amorphous InGaZnO4 of low density (4.75 g/cm³), O atom (bonded to 3 In and 1 Zn at 1.96 to 2.27 Å), defect-free, quenched sample 8 by r²SCAN (remark: such values missed their lab check; a learned potential made the glass) -> ¹⁷O QCC (C_Q) 2.52 MHz, asymmetry parameter of the nuclear quadrupole interaction 0.37